With DFT-PBEsol, we obtain for Co (cobalt) (Fmmm, orthorhombic) (remark: not the ground state) an electronic density of states near the Fermi level (within about 0.4 eV) of 2.124 states/eV per atom and a highest spin moment of any atom of 1.457 μ_B. When Co (phase not stated) is measured, the ordered moment is 1.71 μB (for Co, net of 3d and 4s parts, neutron diffraction). With PW91, we obtain for ordered Hf0.5Ti0.5W2 (F-43m, cubic) (+4.5% shear strain between [001] and [110]) an electronic density of states near the Fermi level (within about 0.2 eV) of 0.444 states/eV per atom.